SiGe (F-43m) with Bi on 3.7% of the Ge sites (8.7×10²⁰ cm⁻³), ordered alloy, periodic array of neutral dopants, at the undoped r2SCAN lattice, no spin-orbit coupling / TASK on r²SCAN geometries (remark: the same calculation in HSE06 missed its lab check) / calculated change in the band gap (undoped host with as many electrons in jellium): -0.029 eV / optical effective mass (undoped host with as many electrons in jellium): 0.359 m_e / unscreened plasma energy (undoped host with as many electrons in jellium): 1.82 eV
AlN in the wurtzite structure, (0001) film at -3% biaxial strain, lowest unconstrained path found for polarization reversal in 48 formula units / HSE06 on r²SCAN+rVV10 geometries (remark: not checked against measurements) / switching barrier: 106.9 meV per formula unit
Y dopant on the Hf site at the 180° (010) domain wall in orthorhombic Pca2_1 HfO₂, with the tetragonal pattern reversed and the polar layers in register, which is locally Pbca, at +1% biaxial strain across the polar axis, charge -1, defect at (0, 0, 0) of the non-polar parent's cell, one defect per 53 Å² of wall, wall moving with oxygen crossing the cation plane / r²SCAN+rVV10 (remark: not checked against measurements) / barrier for the same area of wall without the defect: 0.860 eV
β-Si3N4(0001) with 6.0 NH2 and 6.0 NH per nm², reaction N-SiH(NMe2)2* + NH2 → N-Si(NMe2)2* + NH3 (hydrogen abstraction by a radical; following N-H* + SiH(NMe2)3 → N-SiH(NMe2)2* + HNMe2; the grafted Si is bonded to one NH of the surface), 1.50 nm² cell / RPBE//r²SCAN+rVV10 (remark: not checked against measurements) / reaction energy (from the separated reactants to the separated products): -0.90 eV / reaction energy (from the separated reactants to the separated products, at the best site found): -0.91 eV / reaction energy (from the separated reactants to the adsorbed products, before desorption): -0.90 eV / desorption energy of the gaseous product: 0.00 eV
cubic BAs (F4̄3m), point defect Si_B, charge +1 / DFT-r2SCAN (remark: such values missed their lab check) / initial-state As 3d binding-energy shift from the perfect crystal (mean over 4 atoms 2.3 Å from the defect's centre): 0.63 eV
amorphous In-Ga-Zn oxide (In:Ga:Zn = 1:1:4), Zn atom (neighbours O at 1.89, 1.91 and 1.92 Å; nearest metal Zn at 2.85 Å; 2.32 Å from the defect) at an O vacancy (charge +2; the missing O was bonded to 1 In, 1 Ga and 1 Zn; nearest metals In at 2.2 Å, Zn at 2.3 Å, Ga at 2.8 Å, Zn at 3.1 Å and Zn at 3.4 Å) / HSE06 on r²SCAN geometries (remark: such values missed their lab check; a learned potential made the glass) / quadrupole coupling C_Q of ⁶⁷Zn: 52.3 MHz / field-gradient asymmetry η: 0.15
monoclinic InGaZnO₄ (P2/m), point defect Rh_Ga, Ga and Zn ordered in rows, charge +1, spin 1/2, about Cs symmetry, nucleus: Zn with 4 O at 1.96 to 2.06 Å, 3.42 Å from the atom with the most spin, mean of 2 alike / DFT-HSE06 (remark: the isotropic part lacks core polarization) / isotropic ⁶⁷Zn hyperfine coupling a: 4.21 MHz / axial ⁶⁷Zn hyperfine coupling b (A∥ = a + 2b): 0.99 MHz
cubic Ni (Fm3̄m), cadmium impurity atom on the (111) facet, unreconstructed, with the B step (close-packed, with a triangular microfacet), on the vicinal (332) surface with terraces 11.3 Å wide, one Cd per 7.3 Å of step, with Cd in place of a step-edge Ni atom / DFT-PBEsol (remark: converged only to about 0.04 eV) / change in the work function from the clean surface's: -0.14 eV
Si(nPr)Cl3 adsorbed on dried amorphous SiO2, with strained, exposed Si and 1.4 free OH per nm², coverage 0.69 per nm², intact / HSE06-D3//r²SCAN+rVV10 (remark: the same calculation in r2SCAN+rVV10 missed its lab check; one small patch, and a learned potential made the glass; the surface is metastable, as it has a lower form; at best metastable, as a reacted form is lower in r2SCAN+rVV10) / adsorption energy (negative if bound): -0.94 eV
(OH + H)/Si(100)-(2×1) (one pair per dimer, all OH on one side of the row), C atom (bonded to 2 H, C and Al; one of 3 alike) of intact adsorbed AlEt3, coverage 0.85 per nm² / PBEsol ΔSCF on r²SCAN+rVV10 geometries (remark: its lab check passed, but had no case like this) / core-level C 1s binding energy (from the vacuum level of the adsorbate-free surface, calibrated to one measured line): 287.20 eV
isolated neutral Mn–Se atom pair, lowest electronic state found, classical scattering by the repulsive part of the potential, by centre-of-mass energy / scalar-relativistic PBE0 (remark: not checked against measurements) / momentum-transfer cross section (at 100 eV): 3.78 Å² / momentum-transfer cross section (at 300 eV): 2.34 Å² / momentum-transfer cross section (at 1000 eV): 1.22 Å² / momentum-transfer cross section (at 3000 eV): 0.609 Å²
CF4 adsorbed on Ru(0001) / rev-vdW-DF2 (remark: this method missed its lab check on binding energies) / harmonic free energy of adsorption at 10 Pa (200 °C): 0.90 eV / harmonic free energy of adsorption at 10 Pa (300 °C): 1.10 eV / harmonic free energy of adsorption at 10 Pa (400 °C): 1.30 eV
amorphous Ga2O3, O atom (bonded to 3 Ga; to 4 Ga without the defect; 2.45 Å from the defect) at interstitial H (charge -1; as H on metal; nearest metals Ga at 1.6 Å, Ga at 1.7 Å, Ga at 2.5 Å, Ga at 2.6 Å and Ga at 3.2 Å) / DFT-r2SCAN (remark: not checked against measurements; a learned potential made the glass; usually not the lowest form at this charge; without the cell's charged background, about 0.2 eV higher per unit of positive charge; with the core hole its sign may differ) / initial-state O 1s binding-energy shift (relative to its element's mean in the defect-free film): -0.05 eV / initial-state O 1s binding-energy shift (relative to the same atom without the defect): -0.36 eV
clean (110) surface of molybdenum, surface Mo atom (bonded to 10 Mo, and to Si of the adsorbate; level with the adsorbate-free surface's top heavy atom) beside reacted SiMe3Cl (split into C3H9Si (on Mo) and Cl (on Mo)), coverage 0.89 per nm² / r²SCAN ΔSCF on r²SCAN+rVV10 geometries (remark: its lab check passed, but had no case like this; other products may be lower) / core-level Mo 3d5/2 binding energy (from the Fermi level, calibrated to one measured line): 227.62 eV / core-level Mo 3d5/2 binding-energy shift (relative to the substrate's own line): -0.27 eV / initial-state part of the Mo 3d5/2 shift (relative to the substrate's own line): -0.19 eV / final-state (screening) part of the Mo 3d5/2 shift (relative to the substrate's own line): -0.08 eV
pair of neutral Li atoms in vacuum, lowest electronic state found, relative to the separate atoms / scalar-relativistic Hartree-Fock (remark: not checked against measurements) / interaction energy (2 Å apart): 0.594 eV / interaction energy (2.2 Å apart): 0.197 eV
an intermediate of the gas-phase ligand exchange NbCl5 + BH3 → NbHCl4 + BH2Cl, singlet, with both the old and the new bonds / PW6B95-D3(BJ)//ωB97X-D3(BJ) (remark: not checked against measurements) / enthalpy at 298 K relative to the separated reactants: -81.0 kJ/mol